Simulation summary

Calculations on the band of the O-H stretch of weakly hydrogen-bonded OH bonded to Hf and Si (one mode per cell) at the reacting site after the step (O)2HfCl2* + H2O → (O)2HfCl(OH)* + HCl (earlier: HfCl4 binds at O-H and loses Cl as HCl, then the grafted group loses Cl as HCl to another O-H) on a-SiO₂ (4.1 OH/nm²) (1.5 nm² cell) with r2SCAN+rVV10 (remark: one small patch, and a learned potential made the glass; the product may have lower forms) yield a mean bond length ⟨r⟩ of the stretching bonds of 0.971 angstrom, a longitudinal Cartesian force constant between the bonded atoms of 45.1 eV/Å² and a hydrogen-to-chlorine distance in the hydrogen bond of 2.37 angstrom.